{"compound": "oxygen-vacancy–nitrogen complex near the interface of an amorphous SiO2 film on amorphous InGaZnO4", "system": "0.7 Å deep in a-InGaZnO4, measured from interface 2", "method": "TASK", "remark": "one site in one model; one charge is only metastable; the glass itself may hold the carrier; includes a wider rearrangement of the stack; its depth differs with its charge; the same calculation in HSE06 missed its lab check", "Fermi level above the amorphous InGaZnO4 VBM at which charge states +3 and +2 have equal formation energy [eV]": -0.33}
{"compound": "V_O with 2 added Cl near the a-Al2O3/a-InGaZnO4 interface", "system": "0.2 Å deep in a-InGaZnO4, measured from interface 1", "method": "r²SCAN", "remark": "one site in one model; a metastable level in HSE06; the glass itself may hold the carrier; the same calculation in HSE06 missed its lab check", "Fermi level above the amorphous InGaZnO4 VBM at which charge states +2 and +1 have equal formation energy [eV]": 0.79, "Fermi level above the amorphous InGaZnO4 VBM at which charge states +1 and 0 have equal formation energy [eV]": 0.22}